{"compound": "substrate-free HfO2 film 5 cation layers thick, cut parallel to the (111) plane of the cubic Fm-3m crystal", "system": "adsorbate density 2 H2O/44 Å² on each face", "method": "PBEsol on r2SCAN+rVV10 geometries", "remark": "not checked against measurements; the film left that phase as it relaxed, and what it became depends on the search", "slab energy in excess of the bulk crystal and free H2O at 0 K, divided by the total area of both surfaces [J/m2]": -0.057}